Task: estimate the SevenNet-0 (machine-learned potential) result for ScU3Co6Ge2 in P3m1.
Answer: Voigt–Reuss–Hill shear modulus 23.51 GPa, Hill-averaged Young's modulus 66.63 GPa, Γ-point frequency of the computational cell's topmost phonon branch 288.4 cm⁻¹, alloy formation enthalpy from the P63/mmc parent compounds U2Co3Ge and Sc2Co3Ge 12.77 meV/atom, ν (Hill average) 0.417 and longitudinal wave velocity of the polycrystalline aggregate 3.738 km/s

Task: estimate the PET-OMat-S (machine-learned potential) result for NbV2Cr in C2/m.
Answer: Voigt–Reuss–Hill shear modulus 33.09 GPa, Hill-averaged Young's modulus 93.68 GPa, alloy formation enthalpy from the Immm parent compounds V3Cr and Nb3Cr 31.23 meV/atom, ν (Hill average) 0.415, longitudinal wave velocity of the polycrystalline aggregate 5.642 km/s and isotropic aggregate V_S 2.145 km/s

Task: estimate the PET-OMAD-S (machine-learned potential) result for BaYLiSe3 in P21/m.
Answer: Voigt–Reuss–Hill shear modulus 24.39 GPa, Hill-averaged Young's modulus 61.17 GPa, Γ-point frequency of the computational cell's topmost phonon branch 402.5 cm⁻¹, ν (Hill average) 0.254, longitudinal wave velocity of the polycrystalline aggregate 3.908 km/s and isotropic aggregate V_S 2.244 km/s

Q: What does MACE-MPA-0 (machine-learned potential) give for TaCo2Ni in R-3m?
A: The Voigt–Reuss–Hill shear modulus is 117.3 GPa, the Hill-averaged Young's modulus is 304.6 GPa, the elastic tensor component C11 is 429.2 GPa, the elastic tensor component C12 is 181.7 GPa, the elastic tensor component C13 is 158.7 GPa and the elastic tensor component C33 is 415.8 GPa.

Q: What does PET-OMAD-S (machine-learned potential) give for ordered Mg0.2Zn0.8Se0.8Te0.1S0.1 in C2?
A: The Voigt–Reuss–Hill shear modulus is 23.46 GPa, the Hill-averaged Young's modulus is 62.01 GPa, the Γ-point frequency of the computational cell's topmost phonon branch is 329.6 cm⁻¹, the alloy formation enthalpy from the Imm2 parent compounds MgZn4Se4Te and MgZn4Se4S is 0.679 meV/atom, the ν (Hill average) is 0.322 and the longitudinal wave velocity of the polycrystalline aggregate is 4.284 km/s.

Task: estimate the PET-OMat-S (machine-learned potential) result for Y2ZrIr3 in P63/mmc.
Answer: Voigt–Reuss–Hill shear modulus 56.20 GPa, Hill-averaged Young's modulus 150.2 GPa, elastic tensor component C11 255.0 GPa, elastic tensor component C12 86.17 GPa, elastic tensor component C13 104.8 GPa and elastic tensor component C33 277.2 GPa

Q: What does PBEsol give for ordered Cd0.5Zn0.5Te in I-42d?
A: The Voigt–Reuss–Hill shear modulus is 18.48 GPa, the Hill-averaged Young's modulus is 48.86 GPa, the elastic tensor component C11 is 61.95 GPa, the elastic tensor component C12 is 38.29 GPa, the elastic tensor component C13 is 37.87 GPa and the elastic tensor component C33 is 60.00 GPa.

Task: estimate the PBEsol result for ordered Cd0.25Zn0.75Se0.5Te0.5 in Amm2.
Answer: Voigt–Reuss–Hill shear modulus 21.94 GPa, Hill-averaged Young's modulus 57.87 GPa and ν (Hill average) 0.319

Task: estimate the PET-OMat-S (machine-learned potential) result for ordered VSe0.5S0.5 in Pmc21.
Answer: Voigt–Reuss–Hill shear modulus 55.53 GPa, Hill-averaged Young's modulus 140.3 GPa, Γ-point frequency of the computational cell's topmost phonon branch 360.9 cm⁻¹, alloy formation enthalpy from the Pnma parent compounds VS and VSe 28.89 meV/atom, ν (Hill average) 0.264 and longitudinal wave velocity of the polycrystalline aggregate 5.394 km/s

Task: estimate the PET-OMAD-S (machine-learned potential) result for ordered Hf0.5Zr2.5CP in Amm2.
Answer: Voigt–Reuss–Hill shear modulus 99.04 GPa, Hill-averaged Young's modulus 245.4 GPa, Γ-point frequency of the computational cell's topmost phonon branch 618.2 cm⁻¹, alloy formation enthalpy from the Cmcm parent compounds Zr3CP and Hf3CP -9.562 meV/atom, ν (Hill average) 0.239 and longitudinal wave velocity of the polycrystalline aggregate 6.226 km/s

Task: estimate the PET-MAD-S 1.6 (machine-learned potential) result for ordered MgZn0.25Cd0.75LaIn in P-43m.
Answer: Voigt–Reuss–Hill shear modulus 15.77 GPa, Hill-averaged Young's modulus 43.28 GPa, Γ-point frequency of the computational cell's topmost phonon branch 193.4 cm⁻¹, alloy formation enthalpy from the F-43m parent compounds MgLaZnIn and MgLaCdIn -0.120 meV/atom, ν (Hill average) 0.372 and longitudinal wave velocity of the polycrystalline aggregate 3.522 km/s

Task: estimate the PET-OMat-S+D3(BJ) (machine-learned potential) result for ordered In0.75Ga0.25Te0.25Se0.75 in Pm.
Answer: Voigt–Reuss–Hill shear modulus 14.99 GPa, Hill-averaged Young's modulus 38.00 GPa and ν (Hill average) 0.268

Q: What does MACE-MPA-0 (machine-learned potential) give for ordered Hf2CSi0.5Ge0.5 in P-6m2?
A: The Voigt–Reuss–Hill shear modulus is 95.40 GPa, the Hill-averaged Young's modulus is 240.6 GPa, the elastic tensor component C11 is 273.1 GPa, the elastic tensor component C12 is 110.5 GPa, the elastic tensor component C13 is 115.4 GPa and the elastic tensor component C33 is 281.6 GPa.

Q: What does EAM (force field) give for Ti2TaMoCo12 in Fmm2?
A: The Voigt–Reuss–Hill shear modulus is 44.72 GPa, the Hill-averaged Young's modulus is 123.3 GPa, the Γ-point frequency of the computational cell's topmost phonon branch is 320.1 cm⁻¹, the alloy formation enthalpy from the Pmm2 parent compounds TiMoCo6 and TiTaCo6 is -0.998 meV/atom, the ν (Hill average) is 0.379 and the longitudinal wave velocity of the polycrystalline aggregate is 5.038 km/s.

Q: What does PET-OMat-S+D3(BJ) (machine-learned potential) give for Ga2Te5 in Cmc21?
A: The Voigt–Reuss–Hill shear modulus is 13.64 GPa, the Hill-averaged Young's modulus is 33.88 GPa and the ν (Hill average) is 0.242.

Q: What does SevenNet-l3i5 (machine-learned potential) give for Y2NiZn in Fm-3m?
A: The Voigt–Reuss–Hill shear modulus is 18.03 GPa, the Hill-averaged Young's modulus is 49.42 GPa, the elastic tensor component C11 is 92.07 GPa, the elastic tensor component C12 is 49.37 GPa, the elastic tensor component C44 is 16.10 GPa and the ν (Hill average) is 0.370.

Task: estimate the SevenNet-l3i5 (machine-learned potential) result for Mg4Pt4ZnIn3 in P-43m.
Answer: Voigt–Reuss–Hill shear modulus 9.72 GPa, Hill-averaged Young's modulus 28.01 GPa, Γ-point frequency of the computational cell's topmost phonon branch 201.2 cm⁻¹, alloy formation enthalpy from the F-43m parent compounds MgPtIn and MgPtZn 7.697 meV/atom, ν (Hill average) 0.441 and longitudinal wave velocity of the polycrystalline aggregate 3.297 km/s

Q: What does rigid-ion Morse (force field) give for Ba3Sr3ZrO8 in C2/m?
A: The Voigt–Reuss–Hill shear modulus is 34.27 GPa, the Hill-averaged Young's modulus is 86.89 GPa, the Γ-point frequency of the computational cell's topmost phonon branch is 663.0 cm⁻¹, the alloy formation enthalpy from the Fm-3m parent compounds Sr6ZrO8 and Ba6ZrO8 is 20.70 meV/atom, the ν (Hill average) is 0.268 and the longitudinal wave velocity of the polycrystalline aggregate is 4.607 km/s.

Q: What does LDA give for Na2LiRhH6 in Fm-3m?
A: The Voigt–Reuss–Hill shear modulus is 36.94 GPa, the Hill-averaged Young's modulus is 87.80 GPa, the elastic tensor component C11 is 92.00 GPa, the elastic tensor component C12 is 24.44 GPa, the elastic tensor component C44 is 39.21 GPa and the ν (Hill average) is 0.188.

Q: What does PET-OMat-S (machine-learned potential) give for Y3BiTe2 in C2/m?
A: The Voigt–Reuss–Hill shear modulus is 23.04 GPa, the Hill-averaged Young's modulus is 60.84 GPa, the ν (Hill average) is 0.321, the longitudinal wave velocity of the polycrystalline aggregate is 3.609 km/s, the isotropic aggregate V_S is 1.855 km/s and the θ_D from the mean sound velocity is 198.6 K.

Task: estimate the PET-MAD-S 1.6 (machine-learned potential) result for ReO3-type ScF3.
Answer: Voigt–Reuss–Hill shear modulus 42.16 GPa, Hill-averaged Young's modulus 110.2 GPa, elastic tensor component C11 151.3 GPa, elastic tensor component C12 51.11 GPa, elastic tensor component C13 82.77 GPa and elastic tensor component C33 119.8 GPa

Task: estimate the PET-OMAD-S+D3(BJ) (machine-learned potential) result for Zn5In2Te6Se2 in Cm.
Answer: Voigt–Reuss–Hill shear modulus 20.42 GPa, Hill-averaged Young's modulus 53.10 GPa, Γ-point frequency of the computational cell's topmost phonon branch 229.6 cm⁻¹, alloy formation enthalpy from the I-4m2 parent compounds Zn5In2Se8 and Zn5In2Te8 11.19 meV/atom, ν (Hill average) 0.300 and longitudinal wave velocity of the polycrystalline aggregate 3.466 km/s

Task: estimate the PBEsol result for Na2LiLu3Rh3Sb3 in Imm2.
Answer: Voigt–Reuss–Hill shear modulus 49.87 GPa, Hill-averaged Young's modulus 128.6 GPa, Γ-point frequency of the computational cell's topmost phonon branch 355.4 cm⁻¹, alloy formation enthalpy from the F-43m parent compounds LiLuRhSb and NaLuRhSb 4.439 meV/atom, ν (Hill average) 0.289 and longitudinal wave velocity of the polycrystalline aggregate 4.184 km/s

Task: estimate the Stillinger-Weber (force field) result for Cd3ZnS3Te in Cm.
Answer: Voigt–Reuss–Hill shear modulus 34.45 GPa, Hill-averaged Young's modulus 87.50 GPa, ν (Hill average) 0.270, longitudinal wave velocity of the polycrystalline aggregate 4.639 km/s, isotropic aggregate V_S 2.604 km/s and θ_D from the mean sound velocity 292.8 K

Q: What does PET-MAD-S 1.6 (machine-learned potential) give for Ba2RhPdGa in P4/nmm?
A: The Voigt–Reuss–Hill shear modulus is 18.26 GPa, the Hill-averaged Young's modulus is 46.42 GPa, the elastic tensor component C11 is 73.05 GPa, the elastic tensor component C12 is 27.82 GPa, the elastic tensor component C13 is 15.44 GPa and the elastic tensor component C33 is 50.02 GPa.

Q: What does MACE-MPA-0 (machine-learned potential) give for Sr2PtAl in R3m?
A: The Voigt–Reuss–Hill shear modulus is 9.25 GPa, the Hill-averaged Young's modulus is 24.55 GPa, the elastic tensor component C11 is 46.78 GPa, the elastic tensor component C12 is 27.25 GPa, the elastic tensor component C13 is 11.91 GPa and the elastic tensor component C33 is 29.51 GPa.

Q: What does PET-OMAD-S (machine-learned potential) give for ZnCd5S5Se in P2?
A: The Voigt–Reuss–Hill shear modulus is 18.40 GPa, the Hill-averaged Young's modulus is 50.14 GPa, the Γ-point frequency of the computational cell's topmost phonon branch is 293.8 cm⁻¹, the alloy formation enthalpy from the C222 parent compounds Zn6S5Se and Cd6S5Se is 4.261 meV/atom, the ν (Hill average) is 0.362 and the longitudinal wave velocity of the polycrystalline aggregate is 4.151 km/s.

Q: What does Stillinger-Weber (force field) give for ordered Cd0.4Zn0.6Se0.4Te0.6 in Cm?
A: The Voigt–Reuss–Hill shear modulus is 25.48 GPa, the Hill-averaged Young's modulus is 66.30 GPa, the ν (Hill average) is 0.301, the longitudinal wave velocity of the polycrystalline aggregate is 3.967 km/s, the isotropic aggregate V_S is 2.118 km/s and the θ_D from the mean sound velocity is 231.7 K.

Q: What does PBEsol give for chalcopyrite ZnSnAs2 in I-42d?
A: The Voigt–Reuss–Hill shear modulus is 31.97 GPa, the Hill-averaged Young's modulus is 81.67 GPa, the elastic tensor component C11 is 88.60 GPa, the elastic tensor component C12 is 47.43 GPa, the elastic tensor component C13 is 46.78 GPa and the elastic tensor component C33 is 90.81 GPa.
Experimentally, ZnSnAs2 (I-42d) has a Young's modulus of 98 GPa.

Q: What does PBEsol give for ordered Zn0.25Cd0.25Hg0.5S0.75Se0.25 in Pm?
A: The Voigt–Reuss–Hill shear modulus is 18.49 GPa, the Hill-averaged Young's modulus is 50.41 GPa, the Γ-point frequency of the computational cell's topmost phonon branch is 298.7 cm⁻¹, the alloy formation enthalpy from the Pm parent compounds Cd2Hg2S3Se and Zn2Hg2S3Se is 3.672 meV/atom, the ν (Hill average) is 0.363 and the longitudinal wave velocity of the polycrystalline aggregate is 3.659 km/s.

Q: What does PET-OMat-S (machine-learned potential) give for Ti2MoAl3 in Cmmm?
A: The Voigt–Reuss–Hill shear modulus is 66.02 GPa, the Hill-averaged Young's modulus is 169.3 GPa, the ν (Hill average) is 0.282, the longitudinal wave velocity of the polycrystalline aggregate is 6.754 km/s, the isotropic aggregate V_S is 3.719 km/s and the θ_D from the mean sound velocity is 491.7 K.

Q: What does PET-OMat-S (machine-learned potential) give for Mn3FePt2Al6 in I4mm?
A: The Voigt–Reuss–Hill shear modulus is 37.68 GPa, the Hill-averaged Young's modulus is 104.2 GPa, the Γ-point frequency of the computational cell's topmost phonon branch is 369.1 cm⁻¹, the alloy formation enthalpy from the P4/mmm parent compounds Fe2PtAl3 and Mn2PtAl3 is 6.525 meV/atom, the ν (Hill average) is 0.383 and the longitudinal wave velocity of the polycrystalline aggregate is 4.926 km/s.